MACE-MPA-0 (machine-learned potential) predicts that cubic Se (Pm-3m) (at 1 GPa) (remark: doubtful: the reference from which the result counts may be unsound) has a ΔH relative to C2/m of 0.000 meV per atom.